Calculated properties

Q: What does HISS give for a trivalent silicon defect bonded to three oxygen atoms near the SiO$_{2}$/Si(001) interface in model 4 (3.8 Å into the amorphous SiO2 from interface 1, total charge 0, reaction: Si• + H2 → Si-H + H) (remark: one path at one site in one model; the same calculation in HSE06 missed its lab check)?
A: The forward barrier is 0.42 eV, the reverse barrier is 0.25 eV and the reaction energy (final less initial state) is 0.17 eV.

Q: What does HISS give for an O vacancy near the interface of amorphous Al2O3 on amorphous In3GaZn2O8 (2.4 Å into the amorphous In3GaZn2O8 from interface 2, total charge 0, reaction: the O vacancy + H2 → 2 H on its cations) (remark: one path at one site in one model; not checked against measurements)?
A: The forward barrier is 1.68 eV, the reverse barrier is 1.49 eV and the reaction energy (final less initial state) is 0.19 eV.

Task: estimate the r2SCAN+rVV10 result for an O vacancy near the interface of amorphous SiO2 on amorphous InGaZnO4 (model 2) (0.5 Å into the amorphous InGaZnO4 from interface 2, total charge 0, reaction: among the atoms of the O vacancy + H2, a step that breaks In-Si, Zn-O and H-H and forms In-O, In-O, In-O, In-H, Zn-O, Zn-O and Si-H) (remark: one path at one site in one model; a more direct path may be much lower; not checked against measurements).
Answer: forward barrier 1.18 eV and reverse barrier 2.16 eV

Q: What does HSE06 give for a silicon dangling bond with three carbon back bonds near the interface between SiO$_{2}$ and the polar surfaces of 4H-SiC (0.8 Å into the 4H-SiC from interface 1, the Si face, (0001), of 4H-SiC against SiO2, total charge +1, reaction: Si-H + H on an anion → bare Si + H2) (remark: one path at one site in one model; the H2 is bound to the site; this method missed its lab check)?
A: The forward barrier is 0.90 eV, the reverse barrier is 0.33 eV and the reaction energy (final less initial state) is 0.57 eV.

Task: estimate the r2SCAN result for the •Si≡Si3 defect near the HfSiO$_{4}$/Si(001) interface (0.6 Å into the Si from interface 1, the upper (001) face of Si against HfSiO4, total charge 0, reaction: Si• + H2O → Si-OH + H) (remark: one path at one site in one model; the released atom ends up bonded, not free; an end point may not be fully relaxed; more than one step, with one saddle converged; the path dips below its start; the reactants have a lower arrangement; not checked against measurements).
Answer: forward barrier 0.69 eV

Task: estimate the HSE06 result for oxygen vacancy near the a-Al$_{2}$O$_{3}$/a-InGaZn$_{4}$O$_{7}$ interface (6.7 Å into the amorphous InGaZn4O7 from interface 2, total charge 0, reaction: the O vacancy + H2 → 2 H on its cations) (remark: one path at one site in one model; not checked against measurements).
Answer: forward barrier 0.82 eV

Q: What does r2SCAN give for a Si-centred dangling bond with mixed Si₂O back-bonding near SiO$_{2}$ on Si-strained Si$_{0.75}$Ge$_{0.25}$(001) (0.7 Å into the Si0.75Ge0.25 from interface 2, total charge 0, reaction: Si-H + H′2 → Si-H′ + HH′) (remark: one path at one site in one model; the same calculation in HSE06 missed its lab check)?
A: The forward barrier is 1.48 eV.

Q: What does HISS give for a regular O atom near the interface of amorphous HfO2 on amorphous InGaZnO4 (4.1 Å into the amorphous InGaZnO4 from interface 2, total charge +1, reaction: O-H → H on another O, sought towards the channel's middle) (remark: one path at one site in one model; not checked against measurements)?
A: The forward barrier is 0.70 eV.

Q: What does r2SCAN+rVV10 give for a •N=Si2 center near the interface of Si$_{3}$N$_{4}$ on Si(001) (3.3 Å into the amorphous Si3N4 from interface 1, total charge 0, reaction: N-H + H′2 → N-H′ + HH′) (remark: one path at one site in one model; not checked against measurements)?
A: The forward barrier is 2.89 eV, the reverse barrier is 3.19 eV and the reaction energy (final less initial state) is -0.31 eV.

Task: estimate the RPBE result for a Ga dangling bond (backed by three N) near the interface of Al2SiO5 on GaN(0001) (0.9 Å into the GaN from interface 1, the Ga face, (0001), of GaN against Al2SiO5, total charge 0, reaction: Ga• + H2 → Ga-H + H) (remark: one path at one site in one model; the released atom ends up bonded, not free; not checked against measurements).
Answer: forward barrier 0.67 eV

Q: What does r2SCAN give for an O vacancy near the interface of a-Al$_{2}$O$_{3}$ on In$_{2}$O$_{3}$(001) in the bixbyite (Ia-3) structure (5.2 Å into the amorphous Al2O3 from interface 1, total charge +1, reaction: H in the O vacancy → the vacancy + H on a nearby anion) (remark: one path at one site in one model; may include a change elsewhere in the stack; not checked against measurements)?
A: The forward barrier is 2.56 eV.

Task: estimate the r2SCAN+rVV10 result for a trivalent silicon defect (neighbors: 2 Ge + 1 O) near the interface of Si-lattice-matched strained Si$_{0.75}$Ge$_{0.25}$(001) with a HfO$_{2}$-on-SiO$_{2}$ dielectric (0.4 Å into the Si0.75Ge0.25 from interface 4, the lower (001) face of Si0.75Ge0.25 against SiO2, total charge 0, reaction: Si• + H2O → Si-OH + H) (remark: one path at one site in one model; the released atom ends up bonded, not free; not checked against measurements).
Answer: forward barrier 1.78 eV

Task: estimate the RPBE result for a Si DB backed by three C atoms near the 4H-SiC(0001)/Al$_{2}$O$_{3}$ interface (0.9 Å into the 4H-SiC from interface 1, the Si face, (0001), of 4H-SiC against Al2O3, total charge 0, reaction: Si• + H2 → Si-H + H) (remark: one path at one site in one model; a doubtful saddle; no saddle lies above both ends; the H2 is bound to the site; the same calculation in HSE06 missed its lab check).
Answer: forward barrier 0.32 eV

Q: What does RPBE give for a Si dangling bond (backed by two Si and one O) near the interface of Al2O3 on Si(001) (0.6 Å into the Si from interface 2, the lower (001) face of Si against Al2O3, total charge 0, reaction: Si• + H2O → Si-OH + H) (remark: one path at one site in one model; a route with other bond changes is lower; the released atom ends up bonded, not free; not checked against measurements)?
A: The forward barrier is 1.41 eV.

Task: estimate the HISS result for oxygen vacancy near the a-Al$_{2}$O$_{3}$/a-InGa$_{3}$Zn$_{2}$O$_{8}$ interface (2.0 Å into the amorphous Al2O3 from interface 1, total charge +1, reaction: H in the O vacancy → the vacancy + H on a nearby anion) (remark: one path at one site in one model; not checked against measurements).
Answer: forward barrier 2.73 eV

Q: What does r2SCAN give for intact In–O bond near the amorphous HfO$_{2}$/amorphous In$_{3}$GaZn$_{2}$O$_{8}$ interface (2.3 Å into the amorphous In3GaZn2O8 from interface 1, total charge 0, reaction: among the atoms of In-O + HF, a step that breaks O-H and forms O-H) (remark: one path at one site in one model; a more direct path may be much lower; not checked against measurements)?
A: The forward barrier is 1.51 eV and the reverse barrier is 1.11 eV.